First-principles data

the gas-phase reaction MoO2Br2 + Si(NH2)(OSiH3)3 → MoO2(NH2)Br + SiBr(OSiH3)3 (second reactant: a molecular model of an amino group on oxide; surface modeled: silicon oxynitride) was studied in ωB97X-D3(BJ), where its first reactant's reacting Mo–Br bond length equals 2.38 Å, its Mayer bond index for the Mo-Br bond that reacts in the first reactant equals 1.03, its Hirshfeld atomic charge on molybdenum in reactant 1 equals 0.83 e, its r(Si-N) for the reacting bond of reactant 2 equals 1.70 Å, its Mayer bond index for the Si-N bond that reacts in the second reactant equals 1.31 and its Hirshfeld charge of the reacting Si atom in the second reactant equals 0.58 e.
gaseous MoOBr was studied in PBE0-D3(BJ), where its Mo–Br distance, centre to ligand equals 2.425 Å, its Mo–O distance, centre to ligand equals 1.661 Å, its Knizia IAO charge on the central Mo atom equals 0.93 e and its Q_Bader(Mo), central atom equals 1.38 e.
Within ωB97X-D3(BJ), the transition state of the gas-phase reaction MoO2Br2 + Si(NH2)4 → MoO2(NHSi(NH2)3)Br + HBr (singlet path; second reactant: a molecular model of an amino group; surface modeled: silicon nitride) (remark: another of the model's groups binds in the highest saddle, which may lie too low) is found to have a r(Mo–Br) for the bond being broken of 3.76 Å, a MBO of the breaking Mo–Br bond of 0.09, a r(H–N) for the bond being broken of 1.53 Å, a MBO of the breaking H–N bond of 0.18, a r_Mo–N (forming bond) of 2.05 Å and a forming-bond Mo-N Mayer BO of 0.75.
the product complex for the gas-phase ligand-exchange reaction MoO2Br2 + Zn(C2H5)2 → MoO2(C2H5)Br + Zn(C2H5)Br (singlet spin state) was studied in ωB97X-D3(BJ), where its Mo–Br separation for the bond that undergoes scission in the reaction equals 2.91 Å, its bond order (Mayer) of the Mo–Br bond broken on going from reactants to products equals 0.41, its Zn–C separation for the bond that undergoes scission in the reaction equals 4.18 Å, its bond order (Mayer) of the Zn–C bond broken on going from reactants to products equals 0.00, its Mo–C distance (bond formed in the reaction) equals 2.10 Å and its Mo-C Mayer bond order (bond formed by the reaction) equals 1.07.